Sc2RuGa3 (#166) / DFT (r2SCAN) / states at the Fermi level per eV per atom of its element (Sc 3d): 0.80 / states at the Fermi level per eV per atom of its element (Ru 4d): 1.03 / states at the Fermi level per eV per atom of its element (Ga 4s): 0.024 / states at the Fermi level per eV per atom of its element (Ga 4p): 0.25
CaNi2Al (#59) / DFT (r2SCAN) / electrons per atom (filled shells, Ni 3d): 9.0 / band centre from the Fermi level (filled shells, Ni 3d): -1.66 eV / electrons per atom (filled shells, Al 3p): 2.8 / band centre from the Fermi level (filled shells, Al 3p): -2.70 eV
Tm(OH)2Cl (Pnma) / r2SCAN+rVV10 / field gradient Vzz (Cl): -5.20 ×10²¹ V/m² / field gradient's asymmetry (Cl): 0.53 / quadrupole coupling size (Cl): 10.3 MHz / highest NQR line (Cl): 5.37 MHz
Ni2ZnAs (P21/c) / DFT (r2SCAN) / nearest neighbours (Ni–As): 2.28 Å / nearest neighbours (Ni–Zn): 2.41 Å
Sr2PdCu (#11) / DFT (r2SCAN) / interband ε2 (0.5 eV): 16 / interband ε2 (0.75 eV): 14 / interband ε2 (1 eV): 17 / interband ε2 (1.25 eV): 16 / interband ε2 (1.5 eV): 16 / interband ε2 (2 eV): 11
Th6Mg23 (#225) / DFT (r2SCAN) / elastic constant (C11): 74.1 GPa / elastic constant (C12): 32.6 GPa / elastic constant (C44): 36.7 GPa
ScHf2Cu4Ge4 (#71) / DFT (r2SCAN) / unscreened plasma energy of free electrons: 3.50 eV / least unscreened plasma energy over polarisations: 2.74 eV / lowest plasmon: 17.15 eV / sunlight absorbed by an opaque piece: 49 % / daylight through a 10 nm film: 21 % / width of hyperbolic range: 0.00 eV
Mg3Ag2Zn4 (#12) / DFT (r2SCAN) / volume: 17.2 Å³ per atom